With DD-PBE0 on HSE06 geometries, we obtain for the Zr_Si-Na_i associate in α-quartz SiO2 (charge 0, spin 1/2, about C1 symmetry, nucleus: Na with 6 O at 2.14 to 2.47 Å, part of the defect, 3.16 Å from the atom with the most spin) (remark: this charge is never the stable one; the sign means little, as η is near 1) an e²qQ/h for ²³Na of 5.46 MHz.